Calculated properties

When Mo2RhPt (Cmmm) is calculated with LDA, the near-Fermi-level density of states (DOS, window half-width ≈ 0.2 eV) is 0.732 states/eV per atom and the avg. Fermi velocity v_F is 4.700 10⁵ m/s.
When cobalt arsenide sulfide (P2/m) is calculated with r2SCAN, the near-Fermi-level density of states (DOS, window half-width ≈ 0.2 eV) is 0.461 states/eV per atom and the ΔE (vs. Pca21 phase) is 138.5 meV/atom.
We ran LDA on ZrRuSi (P-62m) and found that its near-Fermi-level density of states (DOS, window half-width ≈ 0.2 eV) is 0.475 states/eV per atom.
When Sc2SnN3 (P-3m1) is calculated with LAK, the near-Fermi-level density of states (DOS, window half-width ≈ 0.2 eV) is 0.217 states/eV per atom.
We ran r2SCAN-L on C15 ZrCo2 (Fd-3m) (+0.5% biaxial strain parallel to (001)) and found that its near-Fermi-level density of states (DOS, window half-width ≈ 0.2 eV) is 1.292 states/eV per atom, its strain energy E_s is 0.495 meV/atom and its mean in-plane stress σ_∥ (positive = tensile) is 1.472 GPa.
When PtW2Te3Se3 (R3) is calculated with LDA, the near-Fermi-level density of states (DOS, window half-width ≈ 0.2 eV) is 0.740 states/eV per atom.
We ran PBEsol on Mo2Cr3C2 (C2/m) (remark: doubtful: the average over energy may be far from the value at the Fermi level itself, and can even change the other way) and found that its near-Fermi-level density of states (DOS, window half-width ≈ 0.2 eV) is 0.678 states/eV per atom.
When La2YO2 (I4/mmm) is calculated with HSE06 (remark: doubtful: the k-mesh, or the interpolation on it, may be too coarse), the near-Fermi-level density of states (DOS, window half-width ≈ 0.2 eV) is 0.655 states/eV per atom.
When Zn4NiAuGa2 (P4/mmm) (with the lattice vectors of Zn4NiCuGa2) is calculated with MGGAC, the near-Fermi-level density of states (DOS, window half-width ≈ 0.2 eV) is 0.328 states/eV per atom.
When PtCu5In4 (P3m1) is calculated with PBEsol (remark: doubtful), the near-Fermi-level density of states (DOS, window half-width ≈ 0.2 eV) is 0.418 states/eV per atom.
When AgInSn (C2/m) (-2% uniaxial strain along [001]) is calculated with r2SCAN, the near-Fermi-level density of states (DOS, window half-width ≈ 0.2 eV) is 0.439 states/eV per atom.
When Mo2Co3Si4 (Imm2) (+3.6% biaxial strain in the (001) plane) is calculated with PBEsol, the near-Fermi-level density of states (DOS, window half-width ≈ 0.2 eV) is 0.743 states/eV per atom, the strain energy E_s is 34.84 meV/atom and the mean in-plane stress σ_∥ (positive = tensile) is 11.11 GPa.
When Pu2Rh2In (P4/mbm) ([110], [001] shear strain component = +1.5%) is calculated with PBEsol+D3(BJ), the near-Fermi-level density of states (DOS, window half-width ≈ 0.2 eV) is 2.711 states/eV per atom, the spin polarisation of the electronic states near the Fermi level is 82.64 % and the maximum local spin moment is 4.570 μB.
We ran LDA on C15b CaMgNi4 and found that its near-Fermi-level density of states (DOS, window half-width ≈ 0.2 eV) is 1.073 states/eV per atom.
When Ni3In2Te2 (C2/m) is calculated with WC, the near-Fermi-level density of states (DOS, window half-width ≈ 0.2 eV) is 0.488 states/eV per atom.
When Zr2FeRh (Fm-3m) is calculated with r2SCAN, the near-Fermi-level density of states (DOS, window half-width ≈ 0.2 eV) is 0.483 states/eV per atom, the avg. Fermi velocity v_F is 4.813 10⁵ m/s, the spin polarisation of the electronic states near the Fermi level is 51.51 %, the maximum local spin moment is 1.906 μB and the ΔE (vs. Cmmm phase) is 15.93 meV/atom.